| Compound | Symmetry | Method | Average DOS within approximately ±0.2 eV of the Fermi level [states/eV per atom] |
|---|---|---|---|
| Sb$_2$B$_3$N$_5$ | No. 160 | PBE | 0.268 |